Simulation summary

ordered AlP₀.₇₅As₀.₂₅ in I4̄2m, uniaxial strain ε = -1.2% along [001] / PBEsol / total energy per atom referenced to zero strain 0.758 meV per atom / uniaxial stress σ (positive in tension) -0.923 GPa